HISS predicts that N replacing O, plus added F, near the interface of an amorphous SiO2 layer on amorphous InGaZnO4 (1.3 Å into the a-InGaZnO4 from interface 1) (remark: one site in one model; includes a wider rearrangement of the stack; a lower state of another sort isn't counted; an unsure charge correction; its depth differs with its charge; not checked against measurements) has a F binding energy at fixed charge state q = +5 (free-atom reference, positive = bound) of 2.91 eV and a binding energy of F relative to a free F atom (positive if bound), Fermi level at midgap of amorphous InGaZnO4 of 4.11 eV.
HSE06 predicts that an O vacancy with added F near the interface of SiO2 on Si0.75Ge0.25(110) strained to Si (0.3 Å into the amorphous SiO2 from interface 1) (remark: one site in one model; includes a wider rearrangement of the stack; not checked against measurements) has a F binding energy at fixed charge state q = -1 (free-atom reference, positive = bound) of 5.78 eV.